amorphous oxide with a metal composition of In:Ga:Zn = 1:1:4, Zn atom (bonded to 5 O; 3.80 Å from the defect) at interstitial H (charge -1; as a hydroxyl; nearest metals Zn at 2.5 Å, Zn at 2.5 Å, Zn at 2.5 Å, Zn at 2.8 Å and Ga at 3.2 Å) by r2SCAN (remark: not checked against measurements; a learned potential made the glass; it may ionize in a larger cell; metals trap two of the electrons, and in HSE06 such forms are almost never as stable as charge +1; without the cell's charged background, about 0.2 eV higher per unit of positive charge; with the core hole its sign may differ) -> initial-state Zn 1s binding energy relative to the average for zinc in the defect-free film -0.28 eV, initial-state chemical shift of the Zn 1s XPS binding energy from the same atom's defect-free value 0.00 eV
amorphous In-Ga-Zn oxide (In:Ga:Zn = 1:2:1), Zn atom (bonded to 4 O; to 3 O without the defect; 3.47 Å from the defect) at an O vacancy holding one H (charge +1; as H on metal; the missing O was bonded to 2 Ga and 1 Zn; nearest metals Ga at 1.7 Å, Zn at 2.2 Å, Ga at 2.9 Å, Ga at 3.0 Å and Zn at 3.3 Å) by r2SCAN (remark: not checked against measurements; a learned potential made the glass; includes a lasting rearrangement of the glass; without the cell's charged background, about 0.2 eV higher per unit of positive charge; with the core hole its sign may differ) -> initial-state Zn 1s binding energy relative to the average for zinc in the defect-free film -0.50 eV, initial-state chemical shift of the Zn 1s XPS binding energy from the same atom's defect-free value -0.68 eV
Ga-Zn-O in the amorphous phase (Ga:Zn at. ratio 2:1), Zn atom (bonded to 3 O and 1 H; to 4 O without the defect; 1.84 Å from the defect) at an O vacancy holding one H (charge +1; as H on metal; the missing O was bonded to 2 Ga and 1 Zn; nearest metals Zn at 1.9 Å, Ga at 2.0 Å, Ga at 2.5 Å, Ga at 3.1 Å and Ga at 3.2 Å) by r2SCAN (remark: not checked against measurements; a learned potential made the glass; without the cell's charged background, about 0.2 eV higher per unit of positive charge; with the core hole its sign may differ) -> initial-state Zn 1s binding energy relative to the average for zinc in the defect-free film 1.27 eV, initial-state chemical shift of the Zn 1s XPS binding energy from the same atom's defect-free value 0.97 eV
amorphous Ga-Zn oxide (Ga:Zn = 1:1), Zn atom (bonded to 4 O; 2.53 Å from the defect) at interstitial H (charge +1; as a hydroxyl; nearest metals Zn at 2.2 Å, Zn at 2.5 Å, Ga at 2.7 Å, Zn at 2.7 Å and Ga at 2.8 Å) by r2SCAN (remark: not checked against measurements; a learned potential made the glass; includes a lasting rearrangement of the glass; without the cell's charged background, about 0.2 eV higher per unit of positive charge; with the core hole its sign may differ) -> initial-state Zn 1s binding energy relative to the average for zinc in the defect-free film 0.43 eV, initial-state chemical shift of the Zn 1s XPS binding energy from the same atom's defect-free value 0.30 eV
In-Zn-O in the amorphous phase (In:Zn at. ratio 1:5), Zn atom (bonded to 4 O; 3.46 Å from the defect) at an O vacancy (charge 0; the missing O was bonded to 2 In and 2 Zn; nearest metals In at 1.5 Å, Zn at 2.0 Å, In at 2.5 Å, Zn at 2.5 Å and Zn at 3.3 Å) by r2SCAN (remark: not checked against measurements; a learned potential made the glass; includes a lasting rearrangement of the glass; with the core hole its sign may differ) -> initial-state Zn 1s binding energy relative to the average for zinc in the defect-free film -0.31 eV, initial-state chemical shift of the Zn 1s XPS binding energy from the same atom's defect-free value -0.06 eV
Ga-Zn-O in the amorphous phase (Ga:Zn at. ratio 1:2), Zn atom (neighbours O at 1.86, 1.90, 2.02 and 2.13 Å; nearest metal Zn at 2.91 Å), defect-free, quenched sample 3 by r2SCAN (remark: not checked against measurements; a learned potential made the glass) -> initial-state Zn 1s binding energy relative to the average for zinc in the defect-free film -0.52 eV
Ga-Zn-O in the amorphous phase (Ga:Zn at. ratio 1:5), Zn atom (bonded to 4 O; 3.00 Å from the defect) at an O vacancy (charge +2; the missing O was bonded to 4 Zn; nearest metals Zn at 2.1 Å, Zn at 2.4 Å, Zn at 2.6 Å, Zn at 3.0 Å and Ga at 3.2 Å) by r2SCAN (remark: not checked against measurements; a learned potential made the glass; includes a lasting rearrangement of the glass; without the cell's charged background, about 0.2 eV higher per unit of positive charge; with the core hole its sign may differ) -> initial-state Zn 1s binding energy relative to the average for zinc in the defect-free film 0.65 eV, initial-state chemical shift of the Zn 1s XPS binding energy from the same atom's defect-free value 0.38 eV
In-Zn-O in the amorphous phase (In:Zn at. ratio 1:1), Zn atom (bonded to 5 O; to 4 O without the defect; 2.43 Å from the defect) at interstitial H (charge -1; as a hydroxyl; nearest metals Zn at 2.4 Å, Zn at 2.5 Å, Zn at 2.8 Å, Zn at 2.8 Å and Zn at 2.8 Å) by r2SCAN (remark: not checked against measurements; a learned potential made the glass; it may ionize in a larger cell; metals trap two of the electrons, and in HSE06 such forms are almost never as stable as charge +1; without the cell's charged background, about 0.2 eV higher per unit of positive charge; with the core hole its sign may differ) -> initial-state Zn 1s binding energy relative to the average for zinc in the defect-free film -0.05 eV, initial-state chemical shift of the Zn 1s XPS binding energy from the same atom's defect-free value -0.16 eV
amorphous oxide with a metal composition of In:Ga:Zn = 2:3:1, Zn atom (bonded to 5 O; 3.46 Å from the defect) at an O vacancy (charge 0; the missing O was bonded to 1 In and 2 Ga; nearest metals Ga at 1.7 Å, Ga at 1.8 Å, In at 2.6 Å, In at 3.2 Å and Zn at 3.5 Å) by r2SCAN (remark: not checked against measurements; a learned potential made the glass; with the core hole its sign may differ) -> initial-state Zn 1s binding energy relative to the average for zinc in the defect-free film 0.18 eV, initial-state chemical shift of the Zn 1s XPS binding energy from the same atom's defect-free value 0.06 eV
amorphous In-Zn oxide (In:Zn = 1:2), Zn atom (bonded to 5 O; to 4 O without the defect; 3.07 Å from the defect) at an O vacancy holding one H (charge +1; as H on metal; the missing O was bonded to 1 In and 3 Zn; nearest metals Zn at 1.7 Å, Zn at 2.0 Å, Zn at 2.3 Å, In at 2.8 Å and In at 3.1 Å) by r2SCAN (remark: not checked against measurements; a learned potential made the glass; includes a lasting rearrangement of the glass; without the cell's charged background, about 0.2 eV higher per unit of positive charge; with the core hole its sign may differ) -> initial-state Zn 1s binding energy relative to the average for zinc in the defect-free film -0.32 eV, initial-state chemical shift of the Zn 1s XPS binding energy from the same atom's defect-free value -0.38 eV
amorphous oxide with a metal composition of In:Ga:Zn = 2:1:2, Zn atom (bonded to 4 O; 2.40 Å from the defect) at an O vacancy holding two H (charge +2; as one H on metal and a hydroxyl; the missing O was bonded to 3 In and 1 Zn; nearest metals Zn at 1.9 Å, In at 2.1 Å, In at 2.2 Å, Ga at 3.7 Å and In at 3.8 Å) by r2SCAN (remark: not checked against measurements; a learned potential made the glass; without the cell's charged background, about 0.2 eV higher per unit of positive charge; with the core hole its sign may differ) -> initial-state Zn 1s binding energy relative to the average for zinc in the defect-free film -0.10 eV, initial-state chemical shift of the Zn 1s XPS binding energy from the same atom's defect-free value -0.15 eV
amorphous In-Zn oxide (In:Zn = 1:3), Zn atom (bonded to 4 O; 3.40 Å from the defect) at an O vacancy with one H 2.2 Å away (charge -1; as H on metal; the missing O was bonded to 1 In and 3 Zn; the metals nearest to the vacant site are Zn at 1.6 Å, In at 1.9 Å, Zn at 2.1 Å, Zn at 2.2 Å and Zn at 3.2 Å) by r2SCAN (remark: not checked against measurements; a learned potential made the glass; the structure isn't a minimum in HSE06; it may ionize in a larger cell; metals trap two of the electrons, and in HSE06 such forms are almost never as stable as charge +1; without the cell's charged background, about 0.2 eV higher per unit of positive charge; with the core hole its sign may differ) -> initial-state Zn 1s binding energy relative to the average for zinc in the defect-free film -0.55 eV, initial-state chemical shift of the Zn 1s XPS binding energy from the same atom's defect-free value 0.01 eV
amorphous oxide with a metal composition of In:Ga:Zn = 3:1:2, Zn atom (bonded to 5 O; 3.16 Å from the defect) at an O vacancy holding one H (charge -1; as H on metal; the missing O was bonded to 3 In; nearest metals In at 1.9 Å, In at 2.2 Å, In at 2.2 Å, Zn at 3.5 Å and Zn at 3.5 Å) by r2SCAN (remark: not checked against measurements; a learned potential made the glass; it may ionize in a larger cell; metals trap two of the electrons, and in HSE06 such forms are almost never as stable as charge +1; includes a lasting rearrangement of the glass; without the cell's charged background, about 0.2 eV higher per unit of positive charge; with the core hole its sign may differ) -> initial-state Zn 1s binding energy relative to the average for zinc in the defect-free film 0.07 eV, initial-state chemical shift of the Zn 1s XPS binding energy from the same atom's defect-free value -0.01 eV
amorphous oxide with a metal composition of In:Ga:Zn = 1:3:6, Zn atom (bonded to 4 O and 1 H; to 4 O without the defect; 1.85 Å from the defect) at an O vacancy holding one H (charge +1; as H on metal; the missing O was bonded to 2 Ga and 2 Zn; nearest metals Zn at 1.8 Å, Ga at 1.9 Å, Ga at 2.4 Å, Zn at 2.4 Å and Ga at 3.5 Å) by r2SCAN (remark: not checked against measurements; a learned potential made the glass; without the cell's charged background, about 0.2 eV higher per unit of positive charge; with the core hole its sign may differ) -> initial-state Zn 1s binding energy relative to the average for zinc in the defect-free film 0.46 eV, initial-state chemical shift of the Zn 1s XPS binding energy from the same atom's defect-free value 0.20 eV
Ga-Zn-O in the amorphous phase (Ga:Zn at. ratio 5:1), Zn atom (bonded to 4 O; to 3 O without the defect; 3.96 Å from the defect) at an O vacancy holding two H (charge +2; as one H on metal and a hydroxyl; the missing O was bonded to 3 Ga; nearest metals Ga at 1.6 Å, Ga at 2.6 Å, Ga at 3.0 Å, Ga at 3.3 Å and Ga at 3.3 Å) by r2SCAN (remark: not checked against measurements; a learned potential made the glass; without the cell's charged background, about 0.2 eV higher per unit of positive charge; with the core hole its sign may differ) -> initial-state Zn 1s binding energy relative to the average for zinc in the defect-free film -0.10 eV, initial-state chemical shift of the Zn 1s XPS binding energy from the same atom's defect-free value -0.46 eV
In-Zn-O in the amorphous phase (In:Zn at. ratio 5:1), Zn atom (bonded to 4 O; 3.17 Å from the defect) at interstitial H (charge +1; as a hydroxyl; nearest metals Zn at 2.5 Å, In at 2.6 Å, In at 2.6 Å, In at 3.0 Å and Zn at 3.2 Å) by r2SCAN (remark: not checked against measurements; a learned potential made the glass; without the cell's charged background, about 0.2 eV higher per unit of positive charge; with the core hole its sign may differ) -> initial-state Zn 1s binding energy relative to the average for zinc in the defect-free film -0.07 eV, initial-state chemical shift of the Zn 1s XPS binding energy from the same atom's defect-free value 0.06 eV
amorphous oxide with a metal composition of In:Ga:Zn = 5:1:3, Zn atom (bonded to 5 O; 3.73 Å from the defect) at an O vacancy holding one H (charge -1; as H on metal; the missing O was bonded to 2 In and 2 Zn; nearest metals Zn at 1.7 Å, Zn at 2.0 Å, In at 2.3 Å, In at 2.4 Å and Ga at 3.5 Å) by r2SCAN (remark: not checked against measurements; a learned potential made the glass; it may ionize in a larger cell; metals trap two of the electrons, and in HSE06 such forms are almost never as stable as charge +1; without the cell's charged background, about 0.2 eV higher per unit of positive charge; with the core hole its sign may differ) -> initial-state Zn 1s binding energy relative to the average for zinc in the defect-free film -0.05 eV, initial-state chemical shift of the Zn 1s XPS binding energy from the same atom's defect-free value 0.02 eV
amorphous oxide with a metal composition of In:Ga:Zn = 1:3:2, Zn atom (bonded to 4 O; 3.83 Å from the defect) at an O vacancy holding two H (charge 0; as two H on metals; the missing O was bonded to 1 Ga and 3 Zn; nearest metals Zn at 1.7 Å, Zn at 2.0 Å, Ga at 2.3 Å, Zn at 2.9 Å and Ga at 3.2 Å) by r2SCAN (remark: not checked against measurements; a learned potential made the glass; with the core hole its sign may differ) -> initial-state Zn 1s binding energy relative to the average for zinc in the defect-free film 0.12 eV, initial-state chemical shift of the Zn 1s XPS binding energy from the same atom's defect-free value -0.06 eV
amorphous oxide with a metal composition of In:Ga:Zn = 3:2:1, Zn atom (bonded to 4 O; to 5 O without the defect; 2.17 Å from the defect) at an O vacancy (charge +2; the missing O was bonded to 2 In, 1 Ga and 1 Zn; nearest metals Ga at 2.0 Å, In at 2.1 Å, Zn at 2.2 Å, In at 2.2 Å and In at 3.4 Å) by r2SCAN (remark: not checked against measurements; a learned potential made the glass; without the cell's charged background, about 0.2 eV higher per unit of positive charge; with the core hole its sign may differ) -> initial-state Zn 1s binding energy relative to the average for zinc in the defect-free film 0.19 eV, initial-state chemical shift of the Zn 1s XPS binding energy from the same atom's defect-free value 0.37 eV
amorphous oxide with a metal composition of In:Ga:Zn = 2:1:3, Zn atom (bonded to 3 O; to 4 O without the defect; 1.68 Å from the defect) at an O vacancy (charge 0; the missing O was bonded to 1 In, 1 Ga and 1 Zn; nearest metals Ga at 1.7 Å, Zn at 1.7 Å, In at 2.2 Å, In at 3.0 Å and Zn at 3.3 Å) by r2SCAN (remark: not checked against measurements; a learned potential made the glass; with the core hole its sign may differ) -> initial-state Zn 1s binding energy relative to the average for zinc in the defect-free film 0.74 eV, initial-state chemical shift of the Zn 1s XPS binding energy from the same atom's defect-free value 0.86 eV
amorphous In-Ga-Zn oxide (In:Ga:Zn = 5:1:6), Zn atom (bonded to 5 O; to 4 O without the defect; 3.78 Å from the defect) at interstitial H (charge -1; as a hydroxyl; nearest metals Zn at 2.3 Å, Zn at 2.6 Å, In at 2.7 Å, In at 2.9 Å and In at 2.9 Å) by r2SCAN (remark: not checked against measurements; a learned potential made the glass; it may ionize in a larger cell; metals trap two of the electrons, and in HSE06 such forms are almost never as stable as charge +1; includes a lasting rearrangement of the glass; without the cell's charged background, about 0.2 eV higher per unit of positive charge; with the core hole its sign may differ) -> initial-state Zn 1s binding energy relative to the average for zinc in the defect-free film 0.26 eV, initial-state chemical shift of the Zn 1s XPS binding energy from the same atom's defect-free value 0.02 eV
amorphous oxide with a metal composition of In:Ga:Zn = 2:1:1, Zn atom (bonded to 4 O; 3.54 Å from the defect) at an O vacancy (charge 0; the missing O was bonded to 3 In and 1 Zn; nearest metals Zn at 1.5 Å, In at 2.1 Å, In at 2.1 Å, In at 2.6 Å and In at 3.5 Å) by r2SCAN (remark: not checked against measurements; a learned potential made the glass; it may ionize in a larger cell; with the core hole its sign may differ) -> initial-state Zn 1s binding energy relative to the average for zinc in the defect-free film -0.20 eV, initial-state chemical shift of the Zn 1s XPS binding energy from the same atom's defect-free value 0.18 eV
amorphous oxide with a metal composition of In:Ga:Zn = 3:1:1, Zn atom (bonded to 4 O; 3.33 Å from the defect) at an O vacancy holding one H (charge -1; as H on metal; the missing O was bonded to 4 In; nearest metals In at 2.1 Å, In at 2.1 Å, In at 2.5 Å, In at 2.6 Å and In at 2.8 Å) by r2SCAN (remark: not checked against measurements; a learned potential made the glass; it may ionize in a larger cell; metals trap two of the electrons, and in HSE06 such forms are almost never as stable as charge +1; without the cell's charged background, about 0.2 eV higher per unit of positive charge; with the core hole its sign may differ) -> initial-state Zn 1s binding energy relative to the average for zinc in the defect-free film -0.14 eV, initial-state chemical shift of the Zn 1s XPS binding energy from the same atom's defect-free value -0.04 eV